Calculated properties

HSE06 ΔSCF on r²SCAN+rVV10 geometries run on Si0.5Ge0.5(100)-(2×1):H with one H per dimer atom, C atom (in C4H9O; bonded to 2 H, O and C) of reacted butanal (turned into C4H9O (with H from the slab, on Si)), θ = 0.82 nm⁻² (remark: one random arrangement of the alloy; other products may be lower) finished: C 1s binding energy (referenced to the vacuum level of the adsorbate-free surface, calibrated to one measured line) = 290.76 eV
r²SCAN-D4//ωB97X-D3(BJ) run on gas-phase reaction Al(CH3CH(CH3)O)(CH3)2 + cyclo[NHSiH2NHSiH2] → Al(cyclo[NSiH2NHSiH2])(CH3)2 + CH3CH(CH3)OH, second reactant: a molecular model of a silazane ring of two Si; surface modeled: silicon nitride (remark: not checked against measurements; a structure keeps a stray imaginary mode) finished: enthalpy of reaction at 298 K = 24.0 kJ/mol